Simulation summary

## interstitial C near the interface between nitrided SiO₂ and the polar faces of 4H-SiC, 1.8 Å into the amorphous SiO2 from interface 1, the Si face, (0001), of 4H-SiC against nitrided SiO2, bonded to 1 C + 1 H at charge +2, bonded to 1 C + 2 Si at charge -2, Fermi level at the VBM of 4H-SiC, against graphite
HISS results
remark: one site in one model; its rebonding leaves an atom further out short of a bond; the defect moves or rebonds away from this site; not converged with the cell's size; not checked against measurements
formation energy of the +2 charge state: -1.58 eV

## clean monoclinic ZrO₂(-111) surface, F atom (bonded to C, and to Zr of the surface) of intact adsorbed CF4, coverage 0.75 × 10¹⁴ cm⁻²
r2SCAN+rVV10 results
F–C bond length: 1.34 angstrom
d(F–Zr_surf): 2.67 angstrom
Δz above the uppermost heavy atom of the adsorbate-free surface: 1.4 angstrom

## α-AlF3(01-12) with one added AlF3 unit, reaction Al* + 3 F* + 3 Hacnac(g) → Al(acnac)3(g) + 3 HF(g) (acnac = 4-iminopent-2-en-2-olate) at the added Al atom (originally bonded to 5 F), 1.92 nm² cell
r2SCAN+rVV10 results
remark: this method missed its lab check on which materials etch
overall reaction energy per atom removed: 3.08 eV

## bare InP(110), reaction CBr4(g) → CBr3* + Br* (dissociative adsorption; CBr3 goes to the P atom and Br to the In atom) at two top atoms that face each other across a trough (bare In and bare P), lateral cell area of 1.47 nm²
r2SCAN+rVV10 results
remark: other bonds change too
ZPE(product) − ZPE(separated reactants): 0.00 eV

## C on Hf's site near the interface of monoclinic HfO2(001) on amorphous SiO2, 0.4 Å into the monoclinic HfO2 from interface 2, at a site bonded to 7 O
HSE06 results
remark: one site in one model
total spin moment in charge state +2: 0.00 μB
nearest-neighbor distance of the C atom, to O, charge state +2: 1.260 angstrom
IAO charge on the carbon atom (q = +2): 0.81 e

## Ga-Zn-O in the amorphous phase (Ga:Zn at. ratio 2:1), Zn atom (bonded to 4 O at 1.95 to 2.03 Å), defect-free quenched configuration #7
r2SCAN with semicore states results
remark: such values missed their lab check; a learned potential made the glass
zinc-67 quadrupolar coupling C_Q: 38.0 MHz

## copper [Fm-3m, #225], pair of substitutional Al and Mo atoms on the Cu sublattice, supercell of 108 sites, pair distance 2.64 Å, ideal sites 2.53 Å apart, 4 shared host neighbours
r2SCAN results
minimum Mo-Cu distance: 2.55 angstrom
displacement of Mo from the ideal lattice site: 0.04 angstrom

## gaseous La(NH2)(OiPr)2, name: amidodiisopropoxolanthanum
ωB97M-V//ωB97X-D3(BJ) results
La 6s AO contribution to the excess-electron MO (optimized anion): 46 %
La 5d AO contribution to the excess-electron MO (optimized anion): 15 %
excess-electron MO fraction outside the free atoms' occupied AO shells (optimized anion): 37 %
r.m.s. radius of the attached electron's orbital in the geometry-optimised anion: 3.4 angstrom

## In-Ga-O in the amorphous phase (In:Ga at. ratio 3:1), O atom (bonded to 4 In; 3.19 Å from the defect) at an O vacancy holding one H (charge +1; as H on metal; the missing O was bonded to 3 In; nearest metals In at 2.2 Å, In at 2.5 Å, In at 2.6 Å, In at 2.8 Å and Ga at 3.0 Å)
HSE06 on r2SCAN geometries results
remark: such values missed their lab check; a learned potential made the glass
C_Q (e²qQ/h) of ¹⁷O: 3.07 MHz

## gallium phosphide, Ga vacancy adjacent to H in an interstitial position, charge -2, C3v symmetry, local vibrational mode: the 3rd highest of 3, mostly of atoms other than the defect's H, in a phonon gap
RPBE at r2SCAN's lattice results
remark: its lab check passed, but had no case like this
harmonic frequency calculated in the 64-atom host supercell with one k-point: 263 1/cm

## a single Sb adatom on bare β-Mo2N(001)
RPBE results
remark: not checked against measurements
adsorption energy relative to the free atom (negative = bound): -3.822 eV

## reaction Ni(Me-amd)2* → Ni(Me-amd)* + Me-amd* on Al/Ni-terminated NiAl(110) precovered with 7.3 CH3 per nm², 1.64 nm² cell, Me-amd: N,N'-dimethylacetamidinate
r2SCAN+rVV10//rev-vdW-DF2 results
remark: the same calculation in rev-vdW-DF2 missed its lab check on clean surfaces' barriers; the surface itself rearranges; a bond is so stretched that an adsorbate may be little more than its pieces; the layer rearranges into a higher form than its reference, and a lower one may exist
ETS − EIS, with the adsorbed reactant as initial state: 0.16 eV

## amorphous multicomponent oxide with In, Ga and Zn cations in a mole ratio of 5:1:6, H atom (of a hydroxyl; nearest O at 1.008 and 1.58 Å; its O has Zn at 1.96 Å (which has 4 O), Zn at 1.99 Å (4 O), In at 2.18 Å (4 O)) at interstitial H (charge +1; as a hydroxyl; nearest metals Zn at 2.4 Å, Zn at 2.4 Å, In at 2.6 Å, Ga at 2.7 Å and In at 2.9 Å)
LAK on r2SCAN geometries results
remark: such values missed their lab check, which had only other elements; a learned potential made the glass
²H quadrupole coupling constant C_Q: 0.169 MHz
EFG asymmetry parameter η: 0.04

## zircon-type ZrSiO₄, Al on the Si site adjacent to N on the O site, charge +3, C1 symmetry, local vibrational mode: the only one, mainly a stretch of O-N
PBEsol at r2SCAN's lattice results
remark: its lab check passed, but had no case like this
harmonic vibrational wavenumber: 1766 1/cm

## gaseous Zn(CF3)2, name: bis(trifluoromethyl)zinc
binary-encounter-Bethe (BEB) theory on Hartree-Fock orbitals with an ωB97M-V threshold results
remark: not checked against measurements; its ionization threshold is unsure
electron energy at the ionization cross section maximum: 126 eV

## initially bare cubic TaN(100), then modified (N replaced by O: 7.8 per nm²), recoil ejection of O from the surface, kick along the outward normal to the O atom, which has 2 O-Ta bonds to the surface and is outermost, 0.77 nm² cell at 0 K
r2SCAN molecular dynamics results
remark: not checked against measurements; from the kinematics of one elastic head-on hit from behind, so not a sputtering threshold
He ion energy at which the maximum energy transfer equals the threshold recoil energy: 14.1 eV
Ne ion energy at which the maximum energy transfer equals the threshold recoil energy: 9.15 eV
Ar ion energy at which the maximum energy transfer equals the threshold recoil energy: 11.1 eV
Kr ion energy at which the maximum energy transfer equals the threshold recoil energy: 16.8 eV
Xe ion energy at which the maximum energy transfer equals the threshold recoil energy: 23.3 eV
threshold electron energy for knock-on ejection: 62.0 keV